{"compound": "marcasite LiO2", "space_group": "Pnnm", "system": "(101) surface", "method": "r²SCAN", "E_vac − E_VBM [eV]": 4.56}
{"compound": "Li3YS3", "space_group": "R-3", "system": "(0001) surface", "method": "r²SCAN", "E_vac − E_VBM [eV]": 5.02}